## anatase TiO2 (I41/amd), F migration by the interstitial mechanism, path: the lowest for long-range travel within one plane, charge +1
HSE06 hybrid DFT results
remark: a rival form or path lies close; not checked against measurements
lowest principal value of the elastic dipole difference, saddle point minus orientation-averaged ground state (positive = expansive): 0.3 eV
middle eigenvalue of ΔP = P_saddle − ⟨P_ground state⟩, with ⟨ ⟩ the average over orientations (positive for lattice expansion): 1.2 eV
maximum eigenvalue of the elastic dipole difference P_saddle − ⟨P_gs⟩, with ⟨ ⟩ the average over orientations (positive = expansive): 4.4 eV

## C-type Y₂O₃, Ge–vacancy pair moving on the Y sublattice, path: the lowest for long-range travel, charge -2
DFT (PBEsol) results
remark: a rival form or path lies close; not checked against measurements
lowest principal value of the elastic dipole difference, saddle point minus orientation-averaged ground state (positive = expansive): -9.5 eV
middle eigenvalue of ΔP = P_saddle − ⟨P_ground state⟩, with ⟨ ⟩ the average over orientations (positive for lattice expansion): -1.4 eV
maximum eigenvalue of the elastic dipole difference P_saddle − ⟨P_gs⟩, with ⟨ ⟩ the average over orientations (positive = expansive): 5.2 eV

## β-Ga₂O₃, B–vacancy pair moving on the Ga sublattice, path: the lowest for long-range travel along one line, charge -3
HSE06 hybrid DFT results
remark: a rival form or path lies close; not checked against measurements
lowest principal value of the elastic dipole difference, saddle point minus orientation-averaged ground state (positive = expansive): -6.9 eV
middle eigenvalue of ΔP = P_saddle − ⟨P_ground state⟩, with ⟨ ⟩ the average over orientations (positive for lattice expansion): 0.9 eV
maximum eigenvalue of the elastic dipole difference P_saddle − ⟨P_gs⟩, with ⟨ ⟩ the average over orientations (positive = expansive): 2.2 eV

## Ge-I, As diffusing interstitially, path: the lowest for long-range travel, charge 0
HSE06 hybrid DFT results
remark: a rival form or path lies close; the same calculation in r2SCAN missed its lab check
lowest principal value of the elastic dipole difference, saddle point minus orientation-averaged ground state (positive = expansive): -5.4 eV
middle eigenvalue of ΔP = P_saddle − ⟨P_ground state⟩, with ⟨ ⟩ the average over orientations (positive for lattice expansion): -1.9 eV
maximum eigenvalue of the elastic dipole difference P_saddle − ⟨P_gs⟩, with ⟨ ⟩ the average over orientations (positive = expansive): 9.0 eV

## zincite (ZnO), Cu–vacancy pair moving on the Zn sublattice, path: the lowest for long-range travel within one plane, charge -2
HSE06 hybrid DFT results
remark: a rival form or path lies close; the supercell may bias an open shell's anisotropy; not checked against measurements
lowest principal value of the elastic dipole difference, saddle point minus orientation-averaged ground state (positive = expansive): -11.0 eV
middle eigenvalue of ΔP = P_saddle − ⟨P_ground state⟩, with ⟨ ⟩ the average over orientations (positive for lattice expansion): -3.8 eV
maximum eigenvalue of the elastic dipole difference P_saddle − ⟨P_gs⟩, with ⟨ ⟩ the average over orientations (positive = expansive): 0.1 eV

## ZnGaInO₄ (P2/m, no. 10), Fe diffusing interstitially, with its cations ordered, path: the lowest for long-range travel along one line, charge +3
HSE06 hybrid DFT results
remark: the supercell may bias an open shell's anisotropy; not checked against measurements
lowest principal value of the elastic dipole difference, saddle point minus orientation-averaged ground state (positive = expansive): -3.8 eV
middle eigenvalue of ΔP = P_saddle − ⟨P_ground state⟩, with ⟨ ⟩ the average over orientations (positive for lattice expansion): 0.9 eV
maximum eigenvalue of the elastic dipole difference P_saddle − ⟨P_gs⟩, with ⟨ ⟩ the average over orientations (positive = expansive): 6.8 eV

## theta-Al₂O₃ (C2/m, no. 12), Cl–vacancy pair moving on the O sublattice, path: the lowest for long-range travel along one line, charge +3
DFT (PBEsol) results
remark: not checked against measurements
lowest principal value of the elastic dipole difference, saddle point minus orientation-averaged ground state (positive = expansive): -11.8 eV
middle eigenvalue of ΔP = P_saddle − ⟨P_ground state⟩, with ⟨ ⟩ the average over orientations (positive for lattice expansion): 6.0 eV
maximum eigenvalue of the elastic dipole difference P_saddle − ⟨P_gs⟩, with ⟨ ⟩ the average over orientations (positive = expansive): 13.9 eV

## wurtzite GaN (P63mc), P migration by the vacancy mechanism, path: the lowest for long-range travel, on N's site, paired with a vacancy of N, charge +1
HSE06 hybrid DFT results
remark: a rival form or path lies close; not checked against measurements
lowest principal value of the elastic dipole difference, saddle point minus orientation-averaged ground state (positive = expansive): -3.4 eV
middle eigenvalue of ΔP = P_saddle − ⟨P_ground state⟩, with ⟨ ⟩ the average over orientations (positive for lattice expansion): 0.1 eV
maximum eigenvalue of the elastic dipole difference P_saddle − ⟨P_gs⟩, with ⟨ ⟩ the average over orientations (positive = expansive): 13.7 eV

## CuAu-I ordered GaInAs₂ (P4̄m2, no. 115), N–vacancy pair moving on the As sublattice, an ordered alloy, path: the lowest for long-range travel along one line, charge +1
DFT (PBEsol) results
remark: a rival form or path lies close; not checked against measurements
lowest principal value of the elastic dipole difference, saddle point minus orientation-averaged ground state (positive = expansive): -7.9 eV
middle eigenvalue of ΔP = P_saddle − ⟨P_ground state⟩, with ⟨ ⟩ the average over orientations (positive for lattice expansion): 8.5 eV
maximum eigenvalue of the elastic dipole difference P_saddle − ⟨P_gs⟩, with ⟨ ⟩ the average over orientations (positive = expansive): 9.4 eV

## cubic GaAs, Ge diffusing interstitially, path: the lowest for long-range travel, charge +2
DFT (PBEsol) results
remark: the same calculation in r2SCAN missed its lab check
lowest principal value of the elastic dipole difference, saddle point minus orientation-averaged ground state (positive = expansive): -0.8 eV
middle eigenvalue of ΔP = P_saddle − ⟨P_ground state⟩, with ⟨ ⟩ the average over orientations (positive for lattice expansion): 1.4 eV
maximum eigenvalue of the elastic dipole difference P_saddle − ⟨P_gs⟩, with ⟨ ⟩ the average over orientations (positive = expansive): 8.9 eV

## ZrHfO₄ (Pc, no. 7), Pt diffusing interstitially, an ordered alloy, path: the lowest for long-range travel along one line, charge 0
r2SCAN meta-GGA results
remark: a rival form or path lies close; not checked against measurements
lowest principal value of the elastic dipole difference, saddle point minus orientation-averaged ground state (positive = expansive): -12.9 eV
middle eigenvalue of ΔP = P_saddle − ⟨P_ground state⟩, with ⟨ ⟩ the average over orientations (positive for lattice expansion): 0.1 eV
maximum eigenvalue of the elastic dipole difference P_saddle − ⟨P_gs⟩, with ⟨ ⟩ the average over orientations (positive = expansive): 14.4 eV

## diamond cubic Si (Fd-3m), Cu migration by the interstitial mechanism, path: the lowest for long-range travel, charge +1
DFT (PBEsol) results
remark: the same calculation in r2SCAN missed its lab check
lowest principal value of the elastic dipole difference, saddle point minus orientation-averaged ground state (positive = expansive): 2.0 eV
middle eigenvalue of ΔP = P_saddle − ⟨P_ground state⟩, with ⟨ ⟩ the average over orientations (positive for lattice expansion): 2.3 eV
maximum eigenvalue of the elastic dipole difference P_saddle − ⟨P_gs⟩, with ⟨ ⟩ the average over orientations (positive = expansive): 2.3 eV

## Ta (Im3̄m, no. 229), H diffusing interstitially, path: the lowest for long-range travel
r2SCAN meta-GGA results
remark: the same calculation in PBEsol missed its lab check
lowest principal value of the elastic dipole difference, saddle point minus orientation-averaged ground state (positive = expansive): -1.5 eV
middle eigenvalue of ΔP = P_saddle − ⟨P_ground state⟩, with ⟨ ⟩ the average over orientations (positive for lattice expansion): 0.5 eV
maximum eigenvalue of the elastic dipole difference P_saddle − ⟨P_gs⟩, with ⟨ ⟩ the average over orientations (positive = expansive): 1.5 eV

## wurtzite BeO, P diffusing interstitially, path: the lowest for long-range travel, charge -1
DFT (PBEsol) results
remark: a rival form or path lies close; not checked against measurements
lowest principal value of the elastic dipole difference, saddle point minus orientation-averaged ground state (positive = expansive): -9.4 eV
middle eigenvalue of ΔP = P_saddle − ⟨P_ground state⟩, with ⟨ ⟩ the average over orientations (positive for lattice expansion): 3.1 eV
maximum eigenvalue of the elastic dipole difference P_saddle − ⟨P_gs⟩, with ⟨ ⟩ the average over orientations (positive = expansive): 11.3 eV

## zinc blende BN, In–vacancy pair moving on the B sublattice, path: the lowest for long-range travel, charge -3
DFT (PBEsol) results
remark: a rival form or path lies close; not checked against measurements
lowest principal value of the elastic dipole difference, saddle point minus orientation-averaged ground state (positive = expansive): -11.3 eV
middle eigenvalue of ΔP = P_saddle − ⟨P_ground state⟩, with ⟨ ⟩ the average over orientations (positive for lattice expansion): -2.8 eV
maximum eigenvalue of the elastic dipole difference P_saddle − ⟨P_gs⟩, with ⟨ ⟩ the average over orientations (positive = expansive): 16.5 eV

## 3C-SiC (F4̄3m, no. 216), N–vacancy pair moving on the Si sublattice, path: the lowest for long-range travel, charge -1
r2SCAN meta-GGA results
remark: a rival form or path lies close; not checked against measurements
lowest principal value of the elastic dipole difference, saddle point minus orientation-averaged ground state (positive = expansive): -11.0 eV
middle eigenvalue of ΔP = P_saddle − ⟨P_ground state⟩, with ⟨ ⟩ the average over orientations (positive for lattice expansion): 18.3 eV
maximum eigenvalue of the elastic dipole difference P_saddle − ⟨P_gs⟩, with ⟨ ⟩ the average over orientations (positive = expansive): 31.7 eV

## zinc blende SiGe (F4̄3m, no. 216), vanadium diffusing interstitially, an ordered alloy, path: the lowest for long-range travel, charge +2
DFT (PBEsol) results
remark: a doubtful electronic state; not checked against measurements
lowest principal value of the elastic dipole difference, saddle point minus orientation-averaged ground state (positive = expansive): 4.2 eV
middle eigenvalue of ΔP = P_saddle − ⟨P_ground state⟩, with ⟨ ⟩ the average over orientations (positive for lattice expansion): 4.2 eV
maximum eigenvalue of the elastic dipole difference P_saddle − ⟨P_gs⟩, with ⟨ ⟩ the average over orientations (positive = expansive): 7.5 eV

## hexagonal La2O3 (P-3m1), Y migration by the vacancy mechanism, path: the lowest for long-range travel within one plane, on La's site, paired with a vacancy of La, charge -3
r2SCAN meta-GGA results
remark: a rival form or path lies close; an unconfirmed saddle; not checked against measurements
lowest principal value of the elastic dipole difference, saddle point minus orientation-averaged ground state (positive = expansive): -1.2 eV
middle eigenvalue of ΔP = P_saddle − ⟨P_ground state⟩, with ⟨ ⟩ the average over orientations (positive for lattice expansion): 0.9 eV
maximum eigenvalue of the elastic dipole difference P_saddle − ⟨P_gs⟩, with ⟨ ⟩ the average over orientations (positive = expansive): 9.1 eV

## m-HfO₂, Al diffusing interstitially, path: the lowest for long-range travel within one plane, charge +3
r2SCAN meta-GGA results
remark: not checked against measurements
lowest principal value of the elastic dipole difference, saddle point minus orientation-averaged ground state (positive = expansive): -13.2 eV
middle eigenvalue of ΔP = P_saddle − ⟨P_ground state⟩, with ⟨ ⟩ the average over orientations (positive for lattice expansion): 9.7 eV
maximum eigenvalue of the elastic dipole difference P_saddle − ⟨P_gs⟩, with ⟨ ⟩ the average over orientations (positive = expansive): 18.0 eV

## hcp Ru, Pd–vacancy pair moving on the Ru sublattice, path: the lowest for long-range travel
r2SCAN meta-GGA results
remark: a rival form or path lies close; the same calculation in PBEsol missed its lab check
lowest principal value of the elastic dipole difference, saddle point minus orientation-averaged ground state (positive = expansive): 1.4 eV
middle eigenvalue of ΔP = P_saddle − ⟨P_ground state⟩, with ⟨ ⟩ the average over orientations (positive for lattice expansion): 1.8 eV
maximum eigenvalue of the elastic dipole difference P_saddle − ⟨P_gs⟩, with ⟨ ⟩ the average over orientations (positive = expansive): 13.5 eV

## osbornite (TiN), W–vacancy pair moving on the Ti sublattice, path: the lowest for long-range travel
r2SCAN meta-GGA results
remark: a rival form or path lies close; not checked against measurements
lowest principal value of the elastic dipole difference, saddle point minus orientation-averaged ground state (positive = expansive): 2.6 eV
middle eigenvalue of ΔP = P_saddle − ⟨P_ground state⟩, with ⟨ ⟩ the average over orientations (positive for lattice expansion): 9.0 eV
maximum eigenvalue of the elastic dipole difference P_saddle − ⟨P_gs⟩, with ⟨ ⟩ the average over orientations (positive = expansive): 30.8 eV

## beta-Si3N4 (P63/m), P migration by the interstitial mechanism, path: the lowest for long-range travel along one line, charge -1
r2SCAN meta-GGA results
remark: not checked against measurements
lowest principal value of the elastic dipole difference, saddle point minus orientation-averaged ground state (positive = expansive): -12.9 eV
middle eigenvalue of ΔP = P_saddle − ⟨P_ground state⟩, with ⟨ ⟩ the average over orientations (positive for lattice expansion): 0.7 eV
maximum eigenvalue of the elastic dipole difference P_saddle − ⟨P_gs⟩, with ⟨ ⟩ the average over orientations (positive = expansive): 4.4 eV

## diamond (C), S diffusing interstitially, path: the lowest for long-range travel, charge 0
DFT (PBEsol) results
remark: the same calculation in r2SCAN missed its lab check
lowest principal value of the elastic dipole difference, saddle point minus orientation-averaged ground state (positive = expansive): -21.6 eV
middle eigenvalue of ΔP = P_saddle − ⟨P_ground state⟩, with ⟨ ⟩ the average over orientations (positive for lattice expansion): -10.4 eV
maximum eigenvalue of the elastic dipole difference P_saddle − ⟨P_gs⟩, with ⟨ ⟩ the average over orientations (positive = expansive): 41.8 eV

## Si2N2O (Cmc21), Ga migration by the interstitial mechanism, path: the lowest for long-range travel along one line, charge +1
HSE06 hybrid DFT results
remark: not checked against measurements
lowest principal value of the elastic dipole difference, saddle point minus orientation-averaged ground state (positive = expansive): -3.6 eV
middle eigenvalue of ΔP = P_saddle − ⟨P_ground state⟩, with ⟨ ⟩ the average over orientations (positive for lattice expansion): -0.7 eV
maximum eigenvalue of the elastic dipole difference P_saddle − ⟨P_gs⟩, with ⟨ ⟩ the average over orientations (positive = expansive): 6.8 eV

## bixbyite In₂O₃ (Ia3̄, no. 206), Si diffusing interstitially, path: the lowest for long-range travel, charge +4
r2SCAN meta-GGA results
remark: not checked against measurements
lowest principal value of the elastic dipole difference, saddle point minus orientation-averaged ground state (positive = expansive): -18.0 eV
middle eigenvalue of ΔP = P_saddle − ⟨P_ground state⟩, with ⟨ ⟩ the average over orientations (positive for lattice expansion): -2.2 eV
maximum eigenvalue of the elastic dipole difference P_saddle − ⟨P_gs⟩, with ⟨ ⟩ the average over orientations (positive = expansive): -1.0 eV

## Mo (Im3̄m, no. 229), vacancy-mediated Mo self-diffusion, path: a nearest-neighbour hop
RPBE results
remark: the same calculation in PBEsol missed its lab check
lowest principal value of the elastic dipole difference, saddle point minus orientation-averaged ground state (positive = expansive): -3.9 eV
middle eigenvalue of ΔP = P_saddle − ⟨P_ground state⟩, with ⟨ ⟩ the average over orientations (positive for lattice expansion): 2.4 eV
maximum eigenvalue of the elastic dipole difference P_saddle − ⟨P_gs⟩, with ⟨ ⟩ the average over orientations (positive = expansive): 2.4 eV

## rock salt TaC, O diffusing interstitially, path: the lowest for long-range travel
RPBE results
remark: not checked against measurements
lowest principal value of the elastic dipole difference, saddle point minus orientation-averaged ground state (positive = expansive): -2.8 eV
middle eigenvalue of ΔP = P_saddle − ⟨P_ground state⟩, with ⟨ ⟩ the average over orientations (positive for lattice expansion): -0.7 eV
maximum eigenvalue of the elastic dipole difference P_saddle − ⟨P_gs⟩, with ⟨ ⟩ the average over orientations (positive = expansive): -0.7 eV

## rutile SnO₂ (P4₂/mnm, no. 136), Li diffusing interstitially, path: the lowest for long-range travel along one line, charge +1
HSE06 hybrid DFT results
remark: not checked against measurements
lowest principal value of the elastic dipole difference, saddle point minus orientation-averaged ground state (positive = expansive): -2.1 eV
middle eigenvalue of ΔP = P_saddle − ⟨P_ground state⟩, with ⟨ ⟩ the average over orientations (positive for lattice expansion): -1.9 eV
maximum eigenvalue of the elastic dipole difference P_saddle − ⟨P_gs⟩, with ⟨ ⟩ the average over orientations (positive = expansive): 1.1 eV

## wurtzite AlN (P6₃mc, no. 186), Si diffusing interstitially, path: the lowest for long-range travel within one plane, charge +4
DFT (PBEsol) results
remark: depends on the cell's size; a rival form or path lies close; not checked against measurements
lowest principal value of the elastic dipole difference, saddle point minus orientation-averaged ground state (positive = expansive): 6.8 eV
middle eigenvalue of ΔP = P_saddle − ⟨P_ground state⟩, with ⟨ ⟩ the average over orientations (positive for lattice expansion): 7.3 eV
maximum eigenvalue of the elastic dipole difference P_saddle − ⟨P_gs⟩, with ⟨ ⟩ the average over orientations (positive = expansive): 14.5 eV

## zinc blende GaP, Ti–vacancy pair moving on the Ga sublattice, path: the lowest for long-range travel, charge -2
HSE06 hybrid DFT results
remark: not checked against measurements
lowest principal value of the elastic dipole difference, saddle point minus orientation-averaged ground state (positive = expansive): -4.3 eV
middle eigenvalue of ΔP = P_saddle − ⟨P_ground state⟩, with ⟨ ⟩ the average over orientations (positive for lattice expansion): -0.4 eV
maximum eigenvalue of the elastic dipole difference P_saddle − ⟨P_gs⟩, with ⟨ ⟩ the average over orientations (positive = expansive): 5.0 eV

## Nb (Im-3m), Re migration by the vacancy mechanism, path: the lowest for long-range travel, on Nb's site, paired with a vacancy of Nb
DFT (PBEsol) results
remark: this method missed its lab check
lowest principal value of the elastic dipole difference, saddle point minus orientation-averaged ground state (positive = expansive): -3.2 eV
middle eigenvalue of ΔP = P_saddle − ⟨P_ground state⟩, with ⟨ ⟩ the average over orientations (positive for lattice expansion): 1.9 eV
maximum eigenvalue of the elastic dipole difference P_saddle − ⟨P_gs⟩, with ⟨ ⟩ the average over orientations (positive = expansive): 1.9 eV

## monoclinic ZrO₂, N–vacancy pair moving on the O sublattice, path: the lowest for long-range travel within one plane, charge +1
r2SCAN meta-GGA results
remark: a rival form or path lies close; not checked against measurements
lowest principal value of the elastic dipole difference, saddle point minus orientation-averaged ground state (positive = expansive): -7.2 eV
middle eigenvalue of ΔP = P_saddle − ⟨P_ground state⟩, with ⟨ ⟩ the average over orientations (positive for lattice expansion): -0.3 eV
maximum eigenvalue of the elastic dipole difference P_saddle − ⟨P_gs⟩, with ⟨ ⟩ the average over orientations (positive = expansive): 1.5 eV